Simulation summary

Crystal & Space group & Case & Method & Remark & Result \\
\hline
a-InGaZnO (In:Ga:Zn = 2:1:3) & - & In atom (neighbours O at 2.08, 2.25, 2.26, 2.27 and 2.29 Å; H at 1.97 Å; nearest metal Zn at 2.91 Å; 1.97 Å from the defect) at an O vacancy holding one H (charge -1; as H on metal; the missing O was bonded to 3 In and 1 Zn; nearest metals In at 2.0 Å, In at 2.1 Å, Zn at 2.4 Å, Zn at 3.2 Å and Zn at 3.2 Å) & r2SCAN ΔSCF & not checked against measurements; a learned potential made the glass; it may ionize in a larger cell; metals trap two of the electrons, and in HSE06 such forms are almost never as stable as charge +1; includes a lasting rearrangement of the glass; without the cell's charged background, about 0.2 eV higher per unit of positive charge & core-level In 3d binding-energy shift (relative to its element's mean in the defect-free film) -0.02 eV \\
aqueous cleavage of the Si-B bond of SiF3-BH3⁻ (a cluster model of boron-doped silicon) by water & - & associative route in pure H₂O, 3 explicit waters in addition to the reactants & ωB97M-V/C-PCM//B3LYP-D4 & this method missed its lab check & Gibbs energy barrier at 25 °C (largest rise from the reactants or any minimum reached first) 143.8 kJ/mol; log10 of the Eyring rate per bond in s⁻¹ (25 °C, in pure water) -12.4 \\
the reaction CH3OH* + I* → CH3O* + HI* on Mo(321) precovered with 5.4 I per nm² & - & 1.11 nm² cell & rev-vdW-DF2 & this method missed its lab check on clean surfaces' barriers & activation barrier from the separately adsorbed reactants 0.55 eV; reverse activation barrier from the separately adsorbed products 0.21 eV \\
CaF2 & Fm-3m & O on F's site next to a vacancy of F, in its lowest form at each charge & HSE & the supercell may bias an open shell's anisotropy; not checked against measurements & change in formation energy at a hydrostatic volume change of -1.5% (charge +1, Fermi level at the valence band top) 22 meV; change in formation energy at a hydrostatic volume change of +1.5% (charge +1, Fermi level at the valence band top) -24 meV; change in formation energy at -2% biaxial strain in the (001) plane in the most favourable orientation (charge +1, Fermi level at the valence band top) 78 meV; change in formation energy at +2% biaxial strain in the (001) plane in the most favourable orientation (charge +1, Fermi level at the valence band top) 22 meV; change in formation energy at -1% strain under uniaxial stress along [110] in the most favourable orientation (charge +1, Fermi level at the valence band top) 5 meV; change in formation energy at +1% strain under uniaxial stress along [110] in the most favourable orientation (charge +1, Fermi level at the valence band top) 2 meV \\
amorphous Na2Si2O5 & - & one H2 molecule, at one cell's bottleneck, in a ring of 2 Na, 5 Si and 7 O atoms, centred 1.1 Å from the nearest atom of the undisturbed glass, closest contact H to O 2.15 Å & r2SCAN on r2SCAN+rVV10 geometries & not checked against measurements; a learned potential made the glass; bonds of the glass change; one of the path's saddles is unconfirmed, so the barrier may be too low & barrier to permeation (highest point of the easiest path through the glass, relative to the free gas) 0.51 eV; barrier to diffusion (highest point of the easiest path through the glass, relative to the lowest site) 0.56 eV \\
hydroxylated m-HfO2(001), 7.6 bridging OH groups per nm² & - & ordered monolayer of the aminosilane C8H21NSi (O-H* + R-SiMe2(NMe2) → O-SiMe2R* + HNMe2, R = butyl), 2.53 molecules/nm², 2 per cell & BEEF-vdW on rev-vdW-DF2 geometries & this kind of calculation missed its lab check; such changes were mostly too negative & change in work function on coating (the step in the vacuum level, with no band bending) -0.27 eV \\
In-Zn-O in the amorphous phase (In:Zn at. ratio 1:1) & - & O atom (bonded to 2 In and 2 Zn at 1.95 to 2.14 Å), defect-free, melt-quenched sample 6 & HSE06 on r2SCAN geometries & such values missed their lab check; a learned potential made the glass & quadrupole coupling C_Q of ¹⁷O 1.66 MHz \\
Ta(NMe2)5 adsorbed on GaN(0001), with OH on three in four of the top Ga atoms and H2O on the rest & - & molecular adsorption, coverage 0.95 nm⁻² & r2SCAN+rVV10 & the slab has an unscreened polarization field; the surface is metastable, as it has a lower form & shortest nonbonded distance from adsorbate C to surface H 2.54 Å; largest change in Ta-N bond length on adsorption 0.020 Å \\
gaseous GeCl(CH3)3 & - & - & ωB97X-D3(BJ) & - & dipole moment 2.94 D \\
hydroxylated anatase TiO2(001) at a terminal OH coverage of 4.7 nm⁻² & - & Ti atom (in C9H24N3Ti; bonded to 3 N, and to O of the surface) of the adsorbed product of the step O-H* + Ti(NEtMe)4 → O-Ti(NEtMe)3* + HNEtMe, θ = 0.78 nm⁻² & PBEsol ΔSCF on r2SCAN+rVV10 geometries & not checked against measurements; the real surface's full reconstruction is left out; the product may have lower forms; less sure for a transition metal in a compound & core-level Ti 2p3/2 binding-energy shift (relative to Ti bonded to 4 N in gaseous Ti(NEtMe)4) 0.40 eV \\
chd* → cyclo[CH2CHCHCHCHCH]* + H* over ruthenium (0001) precovered with 2.9 CH2CHCH2 adsorbates per nm² & - & 1.02 nm² cell, chd: 1,3-cyclohexadiene & harmonic transition-state theory on r2SCAN+rVV10//rev-vdW-DF2 & the same calculation in rev-vdW-DF2 missed its lab check on clean surfaces' barriers; may be too fast, as any rise to the separated fragments isn't counted & log10 of the forward rate constant in s⁻¹ (200 °C) 11.9; log10 of the forward rate constant in s⁻¹ (300 °C) 12.2; log10 of the forward rate constant in s⁻¹ (400 °C) 12.3 \\
amorphous In-Ga oxide (In:Ga = 2:1) & - & O atom (bonded to 4 In at 2.13 to 2.32 Å) (the higher in coupling of 2 such), defect-free, quenched sample 3 & HSE06 on r2SCAN geometries & such values missed their lab check; a learned potential made the glass & quadrupole coupling C_Q of ¹⁷O 3.27 MHz \\
GaSb & #216 & tensile axis ∥ [211], all other σ_ij = 0 & r²SCAN & on a k-mesh that may miss the band edges & computed band gap (at 12.5% tensile strain) 0.00 eV; computed band gap (at 15% tensile strain) 0.00 eV; computed band gap (at 17.5% tensile strain) 0.00 eV; computed band gap (at 19.1% tensile strain) 0.00 eV; computed band gap (at 20% tensile strain) 0.00 eV; computed band gap (at 21.2% tensile strain) 0.00 eV \\
a-InGaZnO (In:Ga:Zn = 3:2:1) & - & Ga atom (bonded to 4 O; 2.44 Å from the defect) at interstitial H (charge -1; as a hydroxyl; nearest metals Ga at 2.4 Å, In at 2.8 Å, In at 3.0 Å, In at 3.2 Å and Ga at 3.2 Å) & LAK on r2SCAN geometries & such values missed their lab check; a learned potential made the glass; it may ionize in a larger cell; metals trap two of the electrons, and in HSE06 such forms are almost never as stable as charge +1; includes a lasting rearrangement of the glass & quadrupole coupling C_Q of ⁷¹Ga 21.8 MHz \\
hydroxylated monoclinic ZrO2(001), with 7.5 bridging OH per nm² & - & surface O atom (bonded to H and 2 Zr, and to Hf of the adsorbate; level with the adsorbate-free surface's top heavy atom) beside the adsorbed product of the step O-H* + Hf(NMe2)4 → O-Hf(NMe2)3* + HNMe2, coverage 0.93 per nm² & r2SCAN+rVV10 & the product may have lower forms & bond length O-H 0.96 Å; shortest bond length O-Zr 2.18 Å; longest bond length O-Zr 2.39 Å; bond length O-Hf (to the adsorbate) 2.20 Å \\
amorphous InGaZnO4 with a low mass density of 5.24 g cm⁻³ & - & In atom (bonded to 4 O; 3.96 Å from the defect) at an O vacancy (charge +2; the missing O was bonded to 1 In, 1 Ga and 1 Zn; nearest metals Zn at 1.8 Å, In at 2.3 Å, Ga at 2.5 Å, Ga at 3.5 Å and In at 4.0 Å) & r²SCAN & not checked against measurements; a learned potential made the glass; includes a lasting rearrangement of the glass; without the cell's charged background, about 0.2 eV higher per unit of positive charge; with the core hole its sign may differ & initial-state In 1s binding-energy shift (relative to its element's mean in the defect-free film) 0.51 eV; initial-state In 1s binding-energy shift (relative to the same atom without the defect) 0.17 eV \\
interstitial H near the interface of Si3N4 on Si(111) & - & 0.1 Å into the amorphous Si3N4 from interface 2, bonded to 1 N at charge +1, bonded to 1 Si at charge -1 & HISS & one site in one model; the same calculation in HSE06 missed its lab check & effective correlation energy U (charge 0) 0.32 eV \\
non-crystalline HfO2 layer over a non-crystalline In2O3 underlayer & - & In atom (bonded to 5 O at 2.08 to 2.18 Å; 2.5 Å from the defect's centre; 1.3 Å into the amorphous In2O3 from the interface) at an O vacancy with 2 N in place of 2 O beside it (charge +6; 1.3 Å into the amorphous In2O3 from the interface) in a stack & r2SCAN ΔSCF on HSE06 geometries & atoms' shifts narrowly missed their lab check; one small model of the interface; includes a wider rearrangement of the stack; an unsure alignment; atoms move off their sites & core-level In 3d binding-energy shift (relative to the mean line inside the amorphous In2O3 without the defect) 0.33 eV \\
amorphous In-Ga-Zn oxide (In:Ga:Zn = 10:1:1) & - & In atom (bonded to 4 O; 3.43 Å from the defect) at an O vacancy (charge +2; the missing O was bonded to 2 In and 2 Zn; nearest metals Zn at 2.2 Å, In at 2.3 Å, In at 2.5 Å, Zn at 2.5 Å and In at 3.4 Å) & LAK on r2SCAN geometries & such values missed their lab check, which had only other elements; a learned potential made the glass & quadrupole coupling C_Q of ¹¹⁵In -279 MHz \\
Ga-Zn-O in the amorphous phase (Ga:Zn at. ratio 1:1) & - & Zn atom (bonded to 4 O; 2.64 Å from the defect) at an O vacancy with one H 2.2 Å away (charge -1; as H on metal; the missing O was bonded to 2 Ga and 2 Zn; the metals nearest to the vacant site are Ga at 1.4 Å, Ga at 1.6 Å, Zn at 2.1 Å, Zn at 2.6 Å and Zn at 2.7 Å) & r²SCAN & not checked against measurements; a learned potential made the glass; metals trap two of the electrons; without the cell's charged background, about 0.2 eV higher per unit of positive charge; with the core hole its sign may differ & initial-state Zn 1s binding-energy shift (relative to its element's mean in the defect-free film) 0.45 eV; initial-state Zn 1s binding-energy shift (relative to the same atom without the defect) 0.09 eV \\
amorphous In-Ga-Zn oxide (In:Ga:Zn = 1:3:6) & - & Ga atom (neighbours O at 1.80, 1.84 and 1.91 Å; H at 1.60 Å; nearest metal Zn at 2.72 Å; 1.6 Å from the defect) at an O vacancy holding two H (charge 0; as two H on metals; the missing O was bonded to 2 Ga and 1 Zn; nearest metals Ga at 1.8 Å, Ga at 1.9 Å, Zn at 2.5 Å, Ga at 2.6 Å and Zn at 3.2 Å) & r2SCAN ΔSCF & not checked against measurements; a learned potential made the glass & core-level Ga 2p binding-energy shift (relative to its element's mean in the defect-free film) 0.47 eV \\
rearranged form of bare β-Si3N4(0001) & - & one impact of a neutral 25 eV Ar atom, incident along the normal, aimed at a point 0.1 Å from the middle of the widest gap between the top atoms, on a line that passes 0.24 Å from N 1.7 Å below the top and 1.54 Å from Si 1.9 Å below the top, slab at 0 K, depths below the host's highest atom, negative above it & r2SCAN molecular dynamics & one trajectory, not a mean & distance from the projectile to its nearest atom (at 70.8 fs) 2.65 Å; distance from the projectile to its nearest atom (at 98.5 fs) 2.49 Å; distance from the projectile to its nearest atom (at 135 fs) 2.85 Å; distance from the projectile to its nearest atom (at 151.8 fs) 2.94 Å; distance from the projectile to its nearest atom (at 167.9 fs) 3.07 Å; distance from the projectile to its nearest atom (at 201.4 fs) 3.55 Å \\
TiSi & Pnma & Al on Si's site & RPBE on r2SCAN geometries & not checked against measurements & solution energy (against bulk Al and bulk Si) 0.83 eV \\
Si(OH)3-NH2 + NH3 reaction in water (Si–N bond breaking, silicon nitride cluster model) & - & microsolvated by 3 extra waters, 1 mol/L etchant, associative route & DLPNO-CCSD(T)/CBS//B3LYP-D4 plus ωB97M-V/SMD solvation & this method missed its lab check; the change with temperature is unreliable; ωB97M-V's Si-N barriers are far below those from measured etch rates & log10 of the Eyring rate per bond in s⁻¹ (80 °C, 1 mol/L of etchant) 3.0 \\